NbGe (P2₁3, #198), (201) surface plane | r²SCAN | work function: 4.23 eV
LiCo2Ge (Fm-3m) | r²SCAN | bulk modulus: 131 GPa
LaPtIn₂ (Cmcm, #63), (112) surface plane | r²SCAN | surface energy: 0.89 J/m²
Rb2NaLiCa4I12 (P21/c) | r2SCAN+rVV10 | formation energy: -1.73 eV per atom
MgFeRu₃Os₂Al₂Si₇ (P1̄, #2) | r2SCAN+rVV10 | density: 7.70 g/cm³ | energy above competing phases: 18 meV/atom | cohesive energy: 5.86 eV/atom
Lu₄HfS₈ (C2/m, #12) | r2SCAN+D4 | volume: 23.7 Å³ per atom
ThAgAsO (Cmme) | HSE06 | calculated band gap: 0.77 eV
CsSc₂ThTe₂ (P3̄m1, #164) | r²SCAN | magnetic moment: 0.00 μB per atom
V₃(PO₄)₂ (Cmce, #64) | r2SCAN+U | largest atomic moment: 2.19 μB | magnetisation: 0.00 T | lead of parallel spins over the best other order: -207 meV per magnetic atom
Cd₂ZnBeS₄ (Pc, #7) | the study of doping limits (r2SCAN, against HSE06's band edges) | p-type doping limit above the valence-band top: -0.16 eV | n-type doping limit below the conduction-band bottom: 0.06 eV
Mg₅W₂N₇ (P1̄, #2), spin-unpolarized | r²SCAN | volume: 10.1 Å³ per atom
Hf₅CO₈ (P3̄m1, #164) | r²SCAN | magnetic moment: 0.00 μB per atom
Sc₂C₃ (I4/mmm, #139), (112) surface plane | r²SCAN | surface energy: 1.44 J/m²
CoNi₅Sn₂ (Amm2, #38) | r²SCAN | formation energy: -0.06 eV per atom
Sn3GeSe4 (Pmc21) | r2SCAN+rVV10 | formation energy: -0.41 eV per atom
alpha-LaS2 (P21/c) | r2SCAN+rVV10 | density: 4.88 g/cm³ | energy above competing phases: -12 meV/atom | cohesive energy: 5.64 eV/atom; vs measured: LaS2 (phase not stated): density = 4.77 g/cm³ (pycnometry), cohesive energy = 377.81 kcal/mol
Li₂B₃C₂N (Cmcm, #63) | r²SCAN | shear modulus: 112 GPa | Young's modulus: 268 GPa
Zr₁₂Sn₂TcSiO₃₂ (Fmm2, #42) | PBE0 | calculated band gap: 4.10 eV
GaAl₃O₆ (R3, #146) | r2SCAN+rVV10 | bulk modulus: 254 GPa
(H₃O)PbFe₅(HSO₄)₆(SO₄)₆ (P1, #1) | r2SCAN+U+rVV10 | calculated band gap: 2.15 eV
KTh₂(AsO₄)₃ (C2/c, #15) | HSE06 | calculated band gap: 6.19 eV
AlRuO₄ (P2₁/c, #14) | HSE06 | calculated least direct gap: 1.84 eV | calculated band gap with spin-orbit coupling: 1.76 eV
Ta₃O₇Br (Cmcm, #63) | r²SCAN | electronic permittivity by r2SCAN: 4.92
Sc₄GeSe₂ (Cmcm, #63) | r²SCAN | formation energy: -1.32 eV per atom
TlScS2 (P63/mmc), (0001) surface | r²SCAN | ionization energy: 4.30 eV
BaCaMg₄N₄ (P3̄m1, #164), (011̄1) surface plane | r²SCAN | surface energy: 0.83 J/m²
Mg₃BeGa₅ (P321, #150) | r²SCAN | volume: 17.2 Å³ per atom
Nb₂Re (P3̄m1, #164), (0001) surface plane | r²SCAN | work function: 3.62 eV
La₂SeS (R3̄m, #166) | r²SCAN | shear modulus: 39 GPa | Young's modulus: 99 GPa
Ca₂BN₂H (Pnma, #62) | r²SCAN | electronic permittivity by r2SCAN: 3.90
Tl₃Y₅O₁₂ (Pba2, #32), neutral oxygen vacancy defect, O-rich growth conditions | HSE06 | formation energy: 2.21 eV
NbCF (P4/mmm) | r²SCAN | formation energy: -1.34 eV per atom